Calculated properties

[harmonic transition-state theory on rev-vdW-DF2] surface reaction IrCl3(ads) + Si(ads) → IrCl2(ads) + SiCl(ads) on Ir(111) bearing 7.8 preadsorbed Si per nm², supercell area of 1.03 nm² (remark: this method missed its lab check on clean surfaces' barriers; the surface itself rearranges; a pose with a barely broken bond is lower; an adsorbed state may be short-lived; it may split as it lands; only an estimate, as no saddle converged; may be too fast, as any rise to the separated fragments isn't counted): log10 of the forward rate constant in s⁻¹ at 200 °C, per site at unit coverages = 13.0, log10 of the forward rate constant in s⁻¹ at 300 °C, per site at unit coverages = 13.1, log10 of the forward rate constant in s⁻¹ at 400 °C, per site at unit coverages = 13.1
[r2SCAN molecular dynamics] initially bare cubic TaN(100), then modified (added O: 5.2 per nm²), recoil ejection of N from the surface, 10.39 eV N recoil perpendicular to and away from the surface, site 0.81 Å below the outermost atom, 3 N–Ta surface bonds, cell area 0.77 nm², 0 K, one run: E_⊥(N) at t = 4.62 fs = 8.80 eV, E_⊥(N) at t = 9.91 fs = 5.86 eV, E_⊥(N) at t = 15.34 fs = 3.86 eV, E_⊥(N) at t = 23.05 fs = 2.63 eV, E_⊥(N) at t = 33.39 fs = 1.67 eV, E_⊥(N) at t = 43.34 fs = 1.17 eV
[RPBE on rescaled r2SCAN geometries] rhodium [Fm-3m, cubic], (111) cleavage with Ru replacing Rh atoms at the fracture plane, Γ_Ru = 4.0 nm⁻² (1 per 4 primitive 2D cells), cell charge q = 0, cleaved between atomic planes spaced by 2.19 Å (remark: not checked against measurements; may be of another magnetic state): relaxed work of separation W_sep (both surfaces combined) = 3.82 J m⁻²
[RPBE at r2SCAN's lattice] monoclinic gallium oxide, substitutional Li on the Ga site neighboring substitutional N on the O site, charge +3, at a 4-fold site of Ga and a 3-fold site of O, C1 symmetry, local vibrational mode: the 3rd highest of 3 (remark: its lab check passed, but had no case like this; may lie within the host's longitudinal optical band): mode frequency (harmonic) = 801 cm⁻¹
[r2SCAN meta-GGA] Mo2C [Pbcn], Si on C's site, rich limits set by the pure elements or spontaneous vacancies, ignoring other compounds (remark: not checked against measurements): defect formation energy of dissolved Si, Mo-rich chemical potentials, bulk Si reference = 2.67 eV, defect formation energy of dissolved Si, C-rich chemical potentials, bulk Si reference = 3.18 eV
[RPBE//r2SCAN+rVV10] fluorinated monoclinic HfO2(-111), with 18.3 F per nm², reaction Hf(HCOO)2* + 2 F* → Hf vacancy + HfF2(HCOO)2(g) at a top Hf atom (originally bonded to 6 F; already out on the surface, 6.3 Å from its lattice site), in a rebuilt form of the surface, 1.31 nm² cell (remark: not checked against measurements; includes a rearrangement of the surface; the surface has many rebuilt forms, and lower ones may exist; the surface is metastable, as it has a lower form): ΔE_des of the etch product = 0.07 eV
[LAK on r2SCAN geometries] a-In–Ga–Zn–O with cation ratio In:Ga:Zn = 2:3:1, Ga atom (bonded to 4 O; 3.93 Å from the defect) at an O vacancy holding one H (charge -1; as H on metal; the missing O was bonded to 2 In and 2 Ga; nearest metals In at 1.6 Å, In at 2.1 Å, Ga at 2.2 Å, Ga at 2.3 Å and Zn at 3.4 Å) (remark: such values missed their lab check; a learned potential made the glass; metals trap two of the electrons, and in HSE06 such forms are almost never as stable as charge +1): NQCC C_Q for Ga-71 = 21.0 MHz
[optB88-vdW//rev-vdW-DF2] reaction Ti(N(CH3)2)Cl2* → Ti(N(CH3)2)Cl* + Cl* on Si-terminated C49-TiSi2(021) (axes a < c < b) (remark: the same calculation in rev-vdW-DF2 missed its lab check): reaction barrier measured from the adsorbed reactant = 0.22 eV
[r2SCAN molecular dynamics] bare NiSi(010), in the setting Pnma, whose b is the shortest axis, recoil ejection of Si from the surface, kick along the outward normal to the Si atom, which has 4 Si-Ni and 1 Si-Si bonds to the surface and lies 0.01 Å below the highest atom, 1.13 nm² cell at 0 K, one trajectory after a recoil of 7.208 eV: atomic-sphere magnetic moment of the Si at t = 77.07 fs = 0.54 μ_B, atomic-sphere magnetic moment of the Si at t = 102.76 fs = 0.54 μ_B, atomic-sphere magnetic moment of the Si at t = 135.76 fs = 0.56 μ_B
[DD-r2SCAN] α-quartz SiO2 [P3221], Tc on Si's site, net spin 2 μB at charge +1 and 1 μB at charge 0 (remark: the spin is unsure): mass-weighted structural difference ΔQ = (Σ m_i ΔR_i²)^½ between charge states +1 and 0 = 2.73 amu^½ Å, max. atomic displacement, +1/0 = 0.31 Å
[rev-vdW-DF2] p(2×2) asymmetric-dimer phase of bare Ge(100), band of the Ge-O stretch of O bonded to Ge and Mo (one mode per cell) at the reacting site after the step MoO2Cl* → MoO2* + Cl* (earlier: MoO2Cl2 dissociates at its bond to Cl), 1.3 nm² surface cell (remark: the product may have lower forms): ⟨d⟩ of the stretching bonds = 1.906 Å
[r2SCAN+rVV10] 2×1-reconstructed clean Si(001) surface at −3.0% biaxial in-plane strain, neutral Sb atom on Si's site, 2.22 nm² supercell: average Sb–host bond length in the topmost atomic layer = 2.61 Å, average Sb–host bond length for Sb in the second atomic layer = 2.58 Å, mean nearest-neighbour Sb–host distance in the third atomic layer, between dimer rows = 2.56 Å, ⟨d(Sb–host)⟩, layer 3, under a dimer row = 2.66 Å, mean nearest-neighbour Sb–host distance in the fourth atomic layer, between dimer rows = 2.56 Å, mean Sb–host bond length at a layer-4 site under a dimer row = 2.53 Å
[optB86b-vdW on r2SCAN geometries] niobium carbide [Fm-3m, cubic], Sn diffusion by exchange with a vacancy, Nb-site substitutional–vacancy pair, vacancy also on the Nb site (remark: not checked against measurements): solute–vacancy binding energy (positive = attractive) = 0.01 eV
[G0W0@ωB97X-D3(BJ)//ωB97X-D3(BJ)] gaseous SiMeI3, name: triiodo(methyl)silane: binding energy of occupied level 7 counted down from the HOMO, degenerate levels counted once = 15.1 eV, binding energy of occupied level 8 counted down from the HOMO, degenerate levels counted once = 16.2 eV
[rev-vdW-DF2] the reaction Ru(acac)2(CO)* → Ru(acac)(CO)* + acac* on Al/Ru-terminated RuAl(110), acac: acetylacetonate (remark: this method missed its lab check): reaction barrier measured from the adsorbed reactant = 0.26 eV
[DFT (PBEsol)] a-InGaZnO4 terminated by OH at an areal density of 6.9 nm⁻², band of the C-C stretch of CH3 bonded to C (mixed with the O-C stretch of CH bonded to two C and O; the lower in wavenumber of 2 such; one mode per cell) at the reacting site before the step O-AlMe(OiPr)* + H2O → O-Al(OH)(OiPr)* + CH4 (earlier: AlMe2(OiPr) monomer binds at O-H and loses Me as CH4), 1.2 nm² surface cell (remark: such values missed their lab check in r2SCAN+rVV10; one small patch, and a learned potential made the glass): harmonic normal-mode frequency = 830 cm⁻¹
[HSE06 hybrid DFT] h-boron nitride, substitutional Be on the B site neighboring substitutional C on the N site, at the measured lattice, charge 0, spin 1, about C2v symmetry, nucleus: Be with 2 N at 1.51 Å and 1 C at 1.76 Å, part of the defect, 1.76 Å from the atom with the most spin (remark: the ground state is unsure): isotropic hyperfine coupling constant for ⁹Be = -5.57 MHz, axial component b of the beryllium-9 hyperfine tensor (A∥ = A_iso + 2b) = -3.05 MHz, quadrupole interaction constant eQV_zz/h for ⁹Be = -2.71 MHz, EFG asymmetry (V_xx − V_yy)/V_zz = 0.44, spin-up minus spin-down electron count in the atom's Voronoi cell = 0.180 electrons, N_s↑ − N_s↓ in the atom's PAW sphere = 0.008 electrons
[HISS + one-dimensional multiphonon theory with HSE06 coupling] hexagonal lanthanum oxide [P-3m1, trigonal], substitutional C on the O site, total magnetic moment 1 μB for q = +1 and 2 μB for q = 0, metastable configuration at q = 0 (remark: one charge is never the lowest (negative U); from an extrapolated curve; near or past the s-wave limit, so it only shows fast capture; such values missed their lab check badly, and real capture can be far faster): direct multiphonon electron capture cross-section at 300 K, charge state +1 = 3.8e-14 cm²
[spin-polarized r2SCAN+rVV10 on geometries relaxed without spin] ferroelectric Pca2_1 Hf0.5Zr0.5O2(001) film sandwiched between Ti-terminated TiN(111) electrodes under short-circuit conditions, 8 cation planes thick, ordered alloy, rock-salt TiN strained to fit the film, abrupt single-domain model, polarization counted from cubic fluorite, with Zr in place of all the outermost cations at its top interface, at the top electrode (remark: the same calculation in r2SCAN+rVV10 missed its lab check; electrons in the film probably pin an interface's barrier; includes any change in the interface's bonding): n-type SBH difference between polarization states (away from minus toward the electrode) = 0.59 eV
[r2SCAN+rVV10] pseudomorphically strained Ti thin film on an adsorbate-free cubic TaN(100) substrate, 1 ML coverage (remark: depends on the slab's thickness, as the crystal is unstable; includes a change of the substrate itself; a soft, vacancy-free slab, unlike the real crystal): abs(m_s) per atom in the topmost layer, Hirshfeld partitioning = 0.47 μ_B
[ωB97M-V//r2SCAN+rVV10] fluorinated m-ZrO2(-111), F areal density 18.0 × 10¹⁴ cm⁻², ligand transfer F* + SOCl2 → Cl* + SOFCl, which hands Cl to a top Zr atom (originally bonded to 5 F and 3 O), 1.33 nm² supercell (remark: not checked against measurements; other bonds change too; the ligand ends on another atom; the starting site has a lower form; the surface is metastable, as it has a lower form): ΔE (separated reactants → separated products) = 0.22 eV
[r2SCAN+rVV10 with HSE06 band edges + a hydrogenic model with r2SCAN's band mass] rock-salt lead selenide [Fm-3m, cubic], substitutional Bi on the Pb site (remark: spin-orbit coupling matters here, and is left out; this method missed its lab check): E(0/+1) - E_VBM = 0.72 eV, donor ionization energy (0/+1) = 0.00 eV
[optB88-vdW//rev-vdW-DF2] CH3 adsorbed on Al/Co-terminated CoAl(110) precovered with 3.3 CH2CHCH2 per nm², 0.91 nm² cell (remark: the same calculation in rev-vdW-DF2 missed its lab check on clean surfaces): adsorption energy, with more negative values meaning stronger binding = -2.20 eV, change in adsorption energy relative to the clean surface (positive = weaker binding) = -0.02 eV
[PW6B95-D3(BJ)//ωB97X-D3(BJ)] the gas-phase abstraction Si(CH3)3(N(CH3)2) + Cl → Si(CH2)(CH3)2(N(CH3)2) + HCl (remark: the same calculation in ωB97M-V missed its lab check on activation energies; the saddle lies below the separated products): Δ‡H at 298 K (doublet PES, referenced to separated reactants) = -34.8 kJ/mol
[r2SCAN meta-GGA] ZrN [Fm-3m], in uniaxial strain normal to (111), lateral lattice held: minimum phonon frequency over q-points commensurate with a small supercell at a tensile strain of 15% (excluding acoustic modes at Γ, imaginary given as negative) = 1.14 THz
[optB88-vdW on rev-vdW-DF2 geometries] bare Ni(111), ordered monolayer of the phosphonic acid C6H7O3P (R-PO(OH)2 → RPO3* + H2, R = phenyl) (remark: this kind of calculation missed its lab check): energetically most favorable coverage on a per-molecule basis (out of 3.21, 3.85 and 4.81) = 3.85 molecules/nm²
[B3LYP-D4/C-PCM] F⁻-induced Si–N bond scission in Si(OH)3-NHSiH3 (a cluster representing silicon nitride) in water, 6 added explicit waters, c(etchant) = 1 mol/L, along the associative path (remark: this method missed its lab check; ωB97M-V's Si-N barriers are far below those from measured etch rates): ΔG at 25 °C from the lower to the upper of the two points defining the ωB97M-V barrier = 58.9 kJ/mol
[r2SCAN meta-GGA] a-In–Ga–Zn–O with cation ratio In:Ga:Zn = 3:2:1, 102 O atoms, undefected host, quenched structure no. 7 (remark: such values missed their lab check; a learned potential made the glass): mean absolute ¹⁷O NQCC (C_Q) over all O nuclei = 3.71 MHz, ¹⁷O QCC C_Q (mean magnitude over the 51 oxygen atoms coordinated to 3 metal centers) = 4.81 MHz, ¹⁷O QCC C_Q (mean magnitude over the 51 oxygen atoms coordinated to 4 metal centers) = 2.61 MHz
[r2SCAN meta-GGA] ferroelectric strontium bismuth tantalate, substitutional W on the Sr site (remark: the spin is unsure): local magnetic moment on the W atom in charge state +2, within its PAW sphere = 1.68 μ_B, local magnetic moment on the W atom in charge state +1, within its PAW sphere = 0.87 μ_B
[RPBE//rev-vdW-DF2] reaction WO2Cl2(g) + 3/2 Si2H6(g) → W(s) + SiCl2(g) + 2 SiO(g) + 9/2 H2(g) (remark: this method missed its lab check, putting depositions too far uphill): ZPE-uncorrected reaction energy (electronic energies only) = 3.44 eV, reaction free energy at 200 °C with each gas at 1 bar = 0.24 eV, reaction free energy at 300 °C with each gas at 1 bar = -0.37 eV, reaction free energy at 400 °C with each gas at 1 bar = -0.97 eV
[rev-vdW-DF2//r2SCAN+rVV10] Si0.5Ge0.5(100)-(2×1) with its dimer atoms each bearing one Cl, etch step (*Ge)(*GeCl)(*Si)SiCl + H(g) → Si-H-Ge, with the radical bridging the two atoms whose bond has parted (H• breaking the Si-Ge back bond, from the Si side), 1.22 nm² supercell (remark: not checked against measurements; a structure isn't fully relaxed; its electronic state is in doubt; one random arrangement of the alloy): ΔE_rxn (separated reactants → product) = -0.87 eV
[RPBE] diffusion of the pair of substitutional B and a vacancy on Si sites along the (103)[010] symmetric tilt grain boundary in C11b MoSi2 (remark: not checked against measurements): barrier height for diffusive migration along [010] = 1.18 eV, barrier height for diffusive migration along [-301] = 2.12 eV, lowest-direction migration energy relative to bulk = 0.63 eV, migration barrier in the easiest direction minus the bulk's, plus the segregation energy = -1.34 eV